We ran HSE on Mg6Se5O (space group P31m) (remark: doubtful: it includes the strain energy of another functional's geometry) and found that its mixing enthalpy with respect to P63mc MgSe and P63mc MgO is 61.27 meV atom⁻¹. We ran BLYP on Mg6SeO5 (space group P31m) and found that its mixing enthalpy with respect to P63mc MgSe and P63mc MgO is 74.55 meV atom⁻¹.